Simulation summary

the gas-phase ligand-exchange reaction CoCl₂ + SiH₂I₂ → CoClI + SiH₂ClI was studied in ωB97X-D3(BJ), where its Co–I internuclear separation for the new bond in the first-listed product equals 2.40 Å, its Mayer bond order of the new Co-I bond in the first product equals 1.27, its Hirshfeld partial charge on the Co atom of the first product equals 0.38 e, its Si–Cl internuclear separation for the new bond in the second-listed product equals 2.04 Å, its Mayer bond order of the new Si-Cl bond in the second product equals 1.18 and its net charge on Si in the second product from Hirshfeld population analysis equals 0.30 e.